Computed values

According to PBE, Ni3Cu3Sn2 (R-3m) (at 10 GPa) has an a of 4.165 angstrom, a unit cell dimension c of 20.64 angstrom, a mass density of 9.707 g cm⁻³, a mean NN distance of 2.542 angstrom, a shortest Sn–neighbor distance in the first coordination shell of 2.537 angstrom and a longest Sn bond length in the first coordination shell of 2.984 angstrom.